Simulation summary

a (010)-oriented orthorhombic AuTlSb surface (space group Pna2_1, No. 33) was studied in r2SCAN meta-GGA (remark: on (010), nearest to Au and Tl), where its r²SCAN barrier height ΔE‡ for dissociating adsorbed H2O equals 1.33 eV, its activation barrier Ea for dissociative adsorption of H2O(g) calculated with the r2SCAN functional equals 0.92 eV, its r2SCAN dissociative adsorption energy of H2O (adjacent fragments) equals 0.57 eV and its r2SCAN saddle-point energy for H2O dissociation equals 0.92 eV. Within r2SCAN meta-GGA, the (010) surface of Ti2ZnN (space group Cmcm) (remark: on (010), next to Ti and Zn) is found to have a r²SCAN barrier height ΔE‡ for dissociating adsorbed H2O of 0.51 eV, an activation barrier Ea for dissociative adsorption of H2O(g) calculated with the r2SCAN functional of 0.09 eV, a r2SCAN dissociative adsorption energy of H2O (adjacent fragments) of -1.59 eV and a r2SCAN saddle-point energy for H2O dissociation of 0.09 eV. a (0001)-oriented hexagonal Co3Ru surface (space group P-6m2, No. 187) was studied in r2SCAN meta-GGA (remark: on the Co side of (0001), next to Co), where its r²SCAN barrier height ΔE‡ for dissociating adsorbed H2O equals 0.82 eV, its activation barrier Ea for dissociative adsorption of H2O(g) calculated with the r2SCAN functional equals 0.45 eV, its r2SCAN dissociative adsorption energy of H2O (adjacent fragments) equals -1.18 eV and its r2SCAN saddle-point energy for H2O dissociation equals 0.45 eV. a (010)-oriented orthorhombic Cu2GaS3 surface (space group Fdd2, No. 43) was studied in r2SCAN meta-GGA (remark: on the CuGaS2 side of (010), nearest to Ga and S), where its r²SCAN barrier height ΔE‡ for dissociating adsorbed H2O equals 0.82 eV, its r2SCAN saddle-point energy for H2O dissociation equals -0.14 eV and its r2SCAN dissociative adsorption energy of H2O (adjacent fragments) equals -0.45 eV. Within r2SCAN meta-GGA, a (100)-oriented orthorhombic La3Ir2Zn surface (space group Pnma, No. 62) (remark: on (100), O next to La, H to Ir and La) is found to have a r²SCAN barrier height ΔE‡ for dissociating adsorbed H2O of 0.07 eV and a r2SCAN saddle-point energy for H2O dissociation of -0.58 eV. Within r2SCAN meta-GGA, a (0001)-oriented trigonal Pb6Zr15N10 surface (space group P-3m1, No. 164) (remark: on (0001), next to Pb) is found to have a r²SCAN barrier height ΔE‡ for dissociating adsorbed H2O of 2.14 eV, an activation barrier Ea for dissociative adsorption of H2O(g) calculated with the r2SCAN functional of 2.04 eV, a r2SCAN dissociative adsorption energy of H2O (adjacent fragments) of 1.80 eV and a r2SCAN saddle-point energy for H2O dissociation of 2.04 eV. Within r2SCAN meta-GGA, the (110) surface of Ta2WAu (space group P4/nmm) (remark: on (110), O next to Ta, H to Ta and W) is found to have a r²SCAN barrier height ΔE‡ for dissociating adsorbed H2O of 0.49 eV and a r2SCAN saddle-point energy for H2O dissociation of -0.55 eV. a (001)-oriented tetragonal Nb3Au surface (space group P4/mmm, No. 123) was studied in r2SCAN meta-GGA (remark: on the Nb side of (001), nearest to Nb), where its r²SCAN barrier height ΔE‡ for dissociating adsorbed H2O equals 0.25 eV and its r2SCAN saddle-point energy for H2O dissociation equals -0.46 eV. a (100)-oriented orthorhombic Nb4Rh17Te4 surface (space group C222, No. 21) was studied in r2SCAN meta-GGA (remark: on the Rh side of (100), next to Rh), where its r²SCAN barrier height ΔE‡ for dissociating adsorbed H2O equals 1.03 eV, its activation barrier Ea for dissociative adsorption of H2O(g) calculated with the r2SCAN functional equals 0.73 eV, its r2SCAN dissociative adsorption energy of H2O (adjacent fragments) equals 0.41 eV and its r2SCAN saddle-point energy for H2O dissociation equals 0.73 eV. Within r2SCAN meta-GGA, the (001) surface of Sc5Se6S2 (space group P21) (remark: on (001), O next to Sc, H to Se) is found to have a r²SCAN barrier height ΔE‡ for dissociating adsorbed H2O of 0.78 eV, a r2SCAN saddle-point energy for H2O dissociation of -0.46 eV and a r2SCAN dissociative adsorption energy of H2O (adjacent fragments) of -1.28 eV. Within r2SCAN meta-GGA, a (0001)-oriented trigonal Ni13Pt11 surface (space group P-3m1, No. 164) (remark: on the Ni3Pt side of (0001), O next to Ni, H to Pt) is found to have a r²SCAN barrier height ΔE‡ for dissociating adsorbed H2O of 0.35 eV, a r2SCAN saddle-point energy for H2O dissociation of -0.21 eV and a r2SCAN dissociative adsorption energy of H2O (adjacent fragments) of -1.62 eV. a (100)-oriented B19 WIr surface was studied in r2SCAN meta-GGA (remark: on (100), O next to W, H to Ir and W), where its r²SCAN barrier height ΔE‡ for dissociating adsorbed H2O equals 0.45 eV, its r2SCAN saddle-point energy for H2O dissociation equals -0.24 eV and its r2SCAN dissociative adsorption energy of H2O (adjacent fragments) equals -1.65 eV. Within r2SCAN meta-GGA, a (10-10)-oriented hexagonal NbC surface (space group P6_3/mmc, No. 194) (remark: on (10−10), O next to Nb, H to C and Nb) is found to have a r²SCAN barrier height ΔE‡ for dissociating adsorbed H2O of 0.41 eV and a r2SCAN saddle-point energy for H2O dissociation of -0.38 eV. The (001) surface of Th3As5S (space group Pmmn) was studied in r2SCAN meta-GGA (remark: on (001), O next to Th, H to As and Th), where its r²SCAN barrier height ΔE‡ for dissociating adsorbed H2O equals 0.72 eV and its r2SCAN saddle-point energy for H2O dissociation equals -0.15 eV. Within r2SCAN meta-GGA, a (0001)-oriented rhombohedral Zr13Hg6N8 surface (space group R-3m, No. 166) (remark: on (0001), nearest to Hg) is found to have a r²SCAN barrier height ΔE‡ for dissociating adsorbed H2O of 1.37 eV, an activation barrier Ea for dissociative adsorption of H2O(g) calculated with the r2SCAN functional of 1.11 eV and a r2SCAN saddle-point energy for H2O dissociation of 1.11 eV. a (0001)-oriented rhombohedral Ti16Ge5N12 surface (space group R3m, No. 160) was studied in r2SCAN meta-GGA (remark: on (0001), next to Ge), where its r²SCAN barrier height ΔE‡ for dissociating adsorbed H2O equals 0.54 eV, its activation barrier Ea for dissociative adsorption of H2O(g) calculated with the r2SCAN functional equals 0.44 eV, its r2SCAN dissociative adsorption energy of H2O (adjacent fragments) equals -0.48 eV and its r2SCAN saddle-point energy for H2O dissociation equals 0.44 eV. The (0001) surface of Zr4Pb3C2 (space group P63/mmc) was studied in r2SCAN meta-GGA (remark: on (0001), next to Pb), where its r²SCAN barrier height ΔE‡ for dissociating adsorbed H2O equals 1.72 eV, its activation barrier Ea for dissociative adsorption of H2O(g) calculated with the r2SCAN functional equals 1.62 eV, its r2SCAN dissociative adsorption energy of H2O (adjacent fragments) equals 1.28 eV and its r2SCAN saddle-point energy for H2O dissociation equals 1.62 eV. Within r2SCAN meta-GGA, a (0001)-oriented hexagonal Hf2PbN surface (space group P6_3/mmc, No. 194) (remark: on the Hf side of (0001), next to Hf) is found to have a r²SCAN barrier height ΔE‡ for dissociating adsorbed H2O of 0.21 eV, a r2SCAN saddle-point energy for H2O dissociation of -0.63 eV and a r2SCAN dissociative adsorption energy of H2O (adjacent fragments) of -4.13 eV. Within r2SCAN meta-GGA, a (0001)-oriented hexagonal Ta3B4As surface (space group P-6m2, No. 187) (remark: on the Ta side of (0001), next to Ta) is found to have a r²SCAN barrier height ΔE‡ for dissociating adsorbed H2O of 0.46 eV, a r2SCAN saddle-point energy for H2O dissociation of -0.34 eV and a r2SCAN dissociative adsorption energy of H2O (adjacent fragments) of -2.59 eV. a (12-1)-oriented triclinic ScNiPd4Pt8 surface (space group P-1, No. 2) was studied in r2SCAN meta-GGA (remark: on (12−1), O next to Sc, H to Pt and Sc), where its r²SCAN barrier height ΔE‡ for dissociating adsorbed H2O equals 0.35 eV and its r2SCAN saddle-point energy for H2O dissociation equals -0.69 eV. Within r2SCAN meta-GGA, a (130)-oriented orthorhombic Hf4ZnN2 surface (space group Cmcm, No. 63) (remark: on (130), next to Hf) is found to have a r²SCAN barrier height ΔE‡ for dissociating adsorbed H2O of 0.27 eV, a r2SCAN dissociative adsorption energy of H2O (adjacent fragments) of -3.08 eV and a r2SCAN saddle-point energy for H2O dissociation of -0.72 eV. Within r2SCAN meta-GGA, a (100)-oriented rocksalt TaC surface (remark: on (100), O next to Ta, H to C and Ta) is found to have a r²SCAN barrier height ΔE‡ for dissociating adsorbed H2O of 0.61 eV and a r2SCAN saddle-point energy for H2O dissociation of -0.02 eV. Within r2SCAN meta-GGA, the (10-10) surface of Ta3Au2C2 (space group P-3m1) (remark: on (10−10), O next to Ta, H to Au and Ta) is found to have a r²SCAN barrier height ΔE‡ for dissociating adsorbed H2O of 0.31 eV and a r2SCAN saddle-point energy for H2O dissociation of -0.67 eV.